DFT results

[r²SCAN+rVV10] MgAl2O4 glass, reaction Mg-O + HF → Mg-F + H-O of one molecule with one Mg-O bond, at one 2.01 Å bond picked for a low transition state, with the attacked Mg bonded to 5 O, and the leaving O to 2 Al and 1 Mg at angles of 98° and 151° to the bond, with the molecule beside it, before it reacts (remark: a learned potential made the glass; other bonds change too): Bader charge on Mg at the site of attack = 1.69 e, QTAIM charge of the leaving O atom = -1.62 e, Bader charge on the F atom of the molecule = -0.82 e, Bader effective charge of the H atom that undergoes transfer = 0.72 e